DFT results

| compound | symmetry | method | ΔEf [eV/atom] |
|---|---|---|---|
| Sn₃Zn₆Ca₂ | P6̄2m, #189 | r2SCAN | -0.28 |